Relaxed structures from a DFT study of P on Al's site in GaAlAs2 (P-4m2)

They can include metastable forms and reference structures, such as a clean host or a free molecule. Learned potentials proposed many of the starting structures, and made any amorphous part.

A periodic cell (Al11As24Ga12P), relaxed in r2SCAN with forces of up to 0.18 eV/Å left:
48
Lattice="-4.0142 -8.0284 -5.6691 4.0142 -8.0284 5.6691 -8.0284 4.0142 5.6691" pbc="T T T"
Al -2.009 -10.076 -2.832
Al -5.995 -6.02 -2.823
As -1.996 -12.07 -1.408
As -2.036 -8.12 -1.413
As -6.028 -8.027 -1.423
As -6.022 -4.011 -1.428
As -2.036 -3.907 -1.399
Ga -4.011 -12.042 0.002
Ga -4.033 -8.046 0.013
Ga -0.015 -8.038 -0.008
Ga -12.023 -4.028 -0.003
Ga -8.037 -4.043 -0.014
Ga -4.035 -3.99 0.012
Ga -0.017 -3.987 0.008
As 0.033 -14.054 1.419
As -4.021 -10.045 1.44
As -0.007 -10.036 1.435
As -8.033 -6.034 1.424
As -4.008 -6.017 1.406
As 0.006 -6.016 1.399
As -8.009 -2.014 1.365
As -4.034 -1.996 1.445
As -0.001 -1.994 1.445
Al -6.031 -10.04 2.838
Al -2.012 -10.026 2.846
Al 2.002 -9.996 2.831
Al -6.016 -6.018 2.821
Al -1.995 -6.01 2.816
Al -2.014 -2.006 2.845
P -10.006 -2.001 2.873
Al -6.044 -2.002 2.853
As -6.024 -12.055 4.231
As -6.022 -8.023 4.23
As -1.999 -8.007 4.235
As -6.032 -4.021 4.241
As -2.004 -4.017 4.242
As -6.043 0.011 4.249
As 2.017 -8.007 4.255
Ga -4.015 -8.011 5.643
Ga -8.006 -8.019 5.677
Ga 0.005 -8.031 5.672
Ga -4.016 -4.019 5.661
Ga -4.025 -0.003 5.662
As -4.016 -6.024 7.086
As 0.021 -6.022 7.09
As -4.015 -2.011 7.08
Al -2 -6.027 8.489
Al -6.016 -2.007 8.503

A periodic cell (Al11As24Ga12P, charge -3, atomic moments summing to 0.5 μB), relaxed in r2SCAN with forces of up to 0.11 eV/Å left:
48
Lattice="-4.0142 -8.0284 -5.6691 4.0142 -8.0284 5.6691 -8.0284 4.0142 5.6691" pbc="T T T"
Al -5.938 -6.071 -2.926
Al -2.089 -9.949 -2.727
As -2.112 -7.862 -1.519
As -6.058 -4.095 -1.47
As -2.033 -4.063 -1.463
As -2.055 -12.047 -1.446
As -6.044 -8.018 -1.388
Ga -0.136 -8.067 -0.088
Ga -8.142 -4.101 -0.135
Ga -3.986 -8.178 -0.019
Ga -8.019 -7.941 0.049
Ga -4.049 -4.007 0.015
Ga -0.053 -3.918 -0.024
Ga -0.109 -15.984 0.077
Ga -0.086 -12.156 0.07
As -7.77 -2.008 1.005
As -0.028 -6.006 1.332
As -0.053 -10.065 1.399
As -4.066 -6.074 1.394
As 0.176 -14.074 1.529
As -4.101 -10.122 1.501
As -8.099 -5.963 1.478
As -4.123 -2.006 1.518
As -0.049 -1.967 1.47
Al -2.023 -5.992 2.749
Al -2.041 -10.09 2.833
Al 1.947 -10.087 2.844
Al -6.051 -5.983 2.817
Al 1.927 -6.029 2.818
Al -6.111 -10.068 2.865
Al -2.065 -1.983 2.855
Al -6.21 -1.906 2.953
P -8.581 -1.767 3.094
As -2.006 -7.999 4.142
As -6.194 -12.1 4.209
As 1.947 -8.054 4.22
As -6.145 -8.008 4.198
As -2.043 -4.023 4.242
As -6.053 -4.01 4.258
As -5.992 0.095 4.326
Ga -4.062 -7.968 5.493
Ga -0.054 -8.083 5.677
Ga -0.028 -4.055 5.681
Ga -4.06 -4.039 5.673
As -4.072 -6.07 7.067
As -0.025 -6.066 7.091
As -4.07 -2.001 7.077
Al -2.056 -6.048 8.477

A periodic cell (Al11As24Ga12P, charge -1, atomic moments summing to 0.5 μB), relaxed in r2SCAN with forces of up to 0.15 eV/Å left:
48
Lattice="-4.0142 -8.0284 -5.6691 4.0142 -8.0284 5.6691 -8.0284 4.0142 5.6691" pbc="T T T"
Al -5.971 -6.019 -2.803
P -2.92 -6.014 -2.219
As -1.963 -12.056 -1.431
As -2.033 -8.126 -1.43
As -6.008 -8.05 -1.427
As -6.001 -4 -1.423
As -2.019 -3.877 -1.417
Ga -3.973 -12.058 0.009
Ga -4.012 -8.078 0.011
Ga -11.984 -4.04 -0.027
Ga -4.003 -3.972 0.002
Ga -7.982 -3.932 0.051
As -0.049 -14.045 1.352
As -4.002 -10.069 1.447
As 0.025 -10.019 1.395
As -7.998 -6.027 1.387
As -3.986 -6.028 1.388
As 0.023 -6.016 1.392
As -4.016 -1.982 1.442
As 0.006 -2.007 1.412
As -8.176 -2.001 1.515
Al -6.016 -10.054 2.841
Al -1.974 -10.043 2.83
Al -10.006 -6.062 2.785
Al -5.993 -6.031 2.812
Al -1.988 -6.026 2.812
Al -6.086 -1.992 2.761
Al -2 -2.006 2.83
As -5.976 -12.059 4.241
As -5.955 -8.029 4.222
As -1.965 -8.029 4.218
As 2.039 -8.005 4.245
As -5.998 -4.005 4.2
As -1.961 -4.017 4.224
As -6.021 -0.002 4.22
Ga -7.95 -7.997 5.634
Ga -8.002 -4.002 5.623
Ga -3.986 -4.01 5.626
Ga -8.017 0.013 5.64
Ga -4.009 -0.006 5.638
Ga -3.947 -8.113 5.702
Ga 0.026 -8.025 5.67
As -3.986 -6.018 7.041
As 0.029 -6.027 7.102
As -3.994 -2.011 7.067
Al -5.983 -5.961 8.454
Al -1.999 -6.018 8.483
Al -5.991 -2.005 8.49

A periodic cell (Al11As24Ga12P, charge -4), relaxed in r2SCAN with forces of up to 0.14 eV/Å left:
48
Lattice="-4.0142 -8.0284 -5.6691 4.0142 -8.0284 5.6691 -8.0284 4.0142 5.6691" pbc="T T T"
Al -5.916 -6.08 -2.935
Al -2.072 -9.907 -2.724
As -2.026 -7.759 -1.594
As -6.019 -4.115 -1.494
As -2.055 -12.023 -1.438
As -6.031 -7.999 -1.361
As -2.17 -4.096 -1.382
Ga -8.133 -4.159 -0.213
Ga -3.912 -8.103 -0.05
Ga -0.12 -8.054 -0.08
Ga -0.145 -3.902 -0.032
Ga -0.084 -12.15 0.081
Ga -8.032 -7.961 0.066
Ga -4.069 -3.883 0.109
As -7.512 -2.106 0.803
As -0.024 -5.982 1.339
As -0.051 -10.056 1.409
As -4.066 -6.027 1.413
As 0.189 -14.092 1.513
As -4.093 -10.075 1.488
As -8.094 -5.971 1.468
As -0.053 -1.965 1.495
As -4.176 -1.931 1.63
Al -2.041 -10.088 2.84
Al -6.054 -5.986 2.822
Al -2.015 -5.968 2.75
Al 1.923 -6.02 2.831
P -8.565 -1.729 2.805
Al -6.108 -10.086 2.854
Al 1.924 -10.144 2.916
Al -2.07 -1.958 2.888
Al -6.294 -1.923 3.045
As -2.002 -7.974 4.123
As -6.209 -12.138 4.177
As 1.933 -8.053 4.228
As -6.173 -8.024 4.179
As -6.03 -4.038 4.295
As -2.041 -4.014 4.261
As -6.033 0.092 4.38
Ga -4.083 -8.051 5.466
Ga -0.074 -8.074 5.697
Ga 3.903 -7.973 5.737
Ga -4.049 -4.109 5.717
Ga -0.03 -4.034 5.697
As -4.102 -6.166 7.089
As -0.024 -6.052 7.1
As -4.075 -2.034 7.082
Al -2.076 -6.102 8.469

A periodic cell (Al11As24Ga12P, charge -4), relaxed in HSE06 with forces of up to 0.10 eV/Å left:
48
Lattice="-4.0142 -8.0284 -5.6691 4.0142 -8.0284 5.6691 -8.0284 4.0142 5.6691" pbc="T T T"
Al -5.906 -6.077 -2.935
Al -2.08 -9.91 -2.717
As -2.042 -7.759 -1.597
As -6.02 -4.111 -1.492
As -2.052 -12.031 -1.435
As -6.029 -7.998 -1.361
As -2.184 -4.113 -1.386
Ga -8.138 -4.165 -0.221
Ga -0.127 -8.053 -0.094
Ga -3.916 -8.101 -0.046
Ga -0.146 -3.903 -0.048
Ga -0.106 -15.999 0.072
Ga -0.088 -12.15 0.092
Ga -8.026 -7.95 0.076
Ga -4.077 -3.884 0.116
As -7.494 -2.113 0.798
As -0.022 -5.985 1.327
As -0.052 -10.045 1.41
As -4.064 -6.031 1.413
As 0.208 -14.092 1.527
As -4.088 -10.068 1.483
As -8.096 -5.959 1.482
As -0.062 -1.97 1.495
As -4.188 -1.933 1.63
Al -2.01 -5.966 2.746
Al -2.042 -10.084 2.844
Al -6.051 -5.988 2.825
Al 1.923 -6.024 2.827
P -8.556 -1.719 2.792
Al 1.924 -10.152 2.918
Al -6.106 -10.082 2.85
Al -2.079 -1.96 2.888
Al -6.293 -1.917 3.053
As -2.003 -7.97 4.123
As -6.212 -12.137 4.164
As 1.932 -8.056 4.233
As -6.178 -8.025 4.184
As -6.028 -4.04 4.293
As -2.051 -4.016 4.263
As -6.022 0.099 4.382
Ga -4.083 -8.058 5.464
Ga -0.079 -8.075 5.7
Ga -4.053 -4.115 5.727
Ga -0.034 -4.026 5.692
As -4.098 -6.179 7.092
As -0.008 -6.046 7.096
As -4.073 -2.031 7.079
Al -2.066 -6.105 8.46

A periodic cell (Al11As24Ga12P, charge -3, net moment 1 μB), relaxed in HSE06:
48
Lattice="-4.0142 -8.0284 -5.6691 4.0142 -8.0284 5.6691 -8.0284 4.0142 5.6691" pbc="T T T"
Al -5.928 -6.064 -2.92
Al -2.095 -9.955 -2.712
As -2.133 -7.86 -1.525
As -6.053 -4.084 -1.464
As -2.043 -4.083 -1.477
As -2.05 -12.06 -1.437
As -6.043 -8.017 -1.389
Ga -0.155 -8.063 -0.098
Ga -8.142 -4.11 -0.143
Ga -3.992 -8.175 -0.014
Ga -4.043 -4.007 0.017
Ga -0.059 -3.913 -0.038
Ga -0.104 -15.99 0.084
Ga -0.082 -12.16 0.082
Ga -8.015 -7.931 0.057
As -7.751 -2.011 0.994
As -0.03 -6.001 1.321
As -0.047 -10.053 1.398
As -4.065 -6.078 1.392
As 0.197 -14.081 1.548
As -4.098 -10.12 1.496
As -8.105 -5.954 1.494
As -4.134 -2.013 1.52
As -0.051 -1.978 1.479
Al -2.02 -5.99 2.743
Al -2.037 -10.085 2.83
Al -6.049 -5.977 2.817
Al 1.926 -6.031 2.81
Al -6.109 -10.067 2.862
Al 1.95 -10.09 2.853
Al -2.073 -1.984 2.858
Al -6.214 -1.898 2.966
P -8.579 -1.77 3.083
As -2.005 -7.996 4.138
As -6.195 -12.103 4.202
As -6.151 -8.006 4.193
As 1.946 -8.047 4.229
As -2.053 -4.027 4.239
As -6.065 -4.009 4.261
As -5.986 0.104 4.33
Ga -4.063 -7.966 5.485
Ga -0.061 -8.089 5.681
Ga -0.037 -4.053 5.672
Ga -4.065 -4.041 5.675
As -4.069 -6.076 7.07
As -0.007 -6.063 7.086
As -4.066 -1.998 7.074
Al -2.046 -6.05 8.467

A periodic cell (Al11As24Ga12P, charge -4), relaxed in DD-RSH-CAM:
48
Lattice="-4.0142 -8.0284 -5.6691 4.0142 -8.0284 5.6691 -8.0284 4.0142 5.6691" pbc="T T T"
Al -5.902 -6.078 -2.939
Al -2.085 -9.91 -2.714
As -2.04 -7.752 -1.614
As -6.021 -4.112 -1.499
As -2.046 -12.03 -1.439
As -6.023 -7.996 -1.366
As -2.189 -4.116 -1.395
Ga -8.138 -4.177 -0.222
Ga -3.908 -8.099 -0.051
Ga -0.131 -8.051 -0.099
Ga -0.151 -3.905 -0.048
Ga -0.106 -15.992 0.076
Ga -0.087 -12.156 0.099
Ga -8.024 -7.947 0.075
Ga -4.082 -3.881 0.116
As -7.498 -2.121 0.807
As -0.02 -5.988 1.331
As -0.053 -10.041 1.41
As -4.063 -6.031 1.41
As 0.223 -14.092 1.546
As -4.088 -10.062 1.487
As -8.098 -5.962 1.496
As -0.061 -1.969 1.496
As -4.191 -1.937 1.643
Al -2.011 -5.965 2.744
Al -6.108 -10.081 2.848
Al -2.041 -10.083 2.844
Al -6.047 -5.989 2.825
Al 1.925 -6.024 2.829
P -8.567 -1.714 2.796
Al 1.919 -10.152 2.919
Al -2.075 -1.96 2.888
Al -6.299 -1.916 3.055
As -2.004 -7.97 4.121
As -6.214 -12.137 4.159
As 1.932 -8.056 4.229
As -6.182 -8.026 4.182
As -6.028 -4.04 4.287
As -2.051 -4.016 4.257
As -6.025 0.103 4.378
Ga -4.086 -8.059 5.468
Ga -0.079 -8.081 5.702
Ga -4.052 -4.119 5.729
Ga -0.032 -4.022 5.69
As -4.101 -6.184 7.103
As -0.004 -6.045 7.096
As -4.075 -2.029 7.078
Al -2.062 -6.103 8.456

A periodic cell (Al11As24Ga12P, charge -3, net moment 1 μB), relaxed in DD-RSH-CAM:
48
Lattice="-4.0142 -8.0284 -5.6691 4.0142 -8.0284 5.6691 -8.0284 4.0142 5.6691" pbc="T T T"
Al -5.922 -6.064 -2.924
Al -2.1 -9.955 -2.71
As -2.133 -7.852 -1.543
As -6.056 -4.085 -1.471
As -2.048 -4.084 -1.487
As -2.044 -12.06 -1.441
As -6.039 -8.014 -1.395
Ga -0.159 -8.063 -0.102
Ga -8.144 -4.117 -0.141
Ga -3.986 -8.174 -0.018
Ga -4.046 -4.007 0.015
Ga -0.063 -3.915 -0.039
Ga -0.104 -15.98 0.09
Ga -0.082 -12.17 0.089
Ga -8.012 -7.928 0.057
As -7.758 -2.013 1.001
As -0.028 -6.004 1.325
As -0.048 -10.053 1.396
As -4.063 -6.079 1.39
As -4.097 -10.116 1.502
As -8.108 -5.957 1.506
As -4.135 -2.02 1.529
As -0.052 -1.975 1.48
As 0.219 -14.083 1.574
Al -2.021 -5.99 2.742
Al -2.034 -10.084 2.83
Al -6.046 -5.978 2.815
Al 1.928 -6.031 2.812
Al -6.111 -10.066 2.862
Al 1.945 -10.089 2.852
Al -2.071 -1.984 2.858
Al -6.217 -1.898 2.966
P -8.588 -1.77 3.09
As -2.004 -7.995 4.134
As -6.197 -12.102 4.199
As -6.157 -8.006 4.189
As 1.947 -8.047 4.225
As -2.054 -4.027 4.233
As -6.066 -4.009 4.255
As -5.988 0.107 4.325
Ga -4.066 -7.964 5.484
Ga -0.059 -8.095 5.683
Ga -4.065 -4.043 5.677
Ga -0.035 -4.049 5.67
As -4.071 -6.08 7.08
As -0.003 -6.062 7.087
As -4.066 -1.996 7.075
Al -2.043 -6.048 8.464
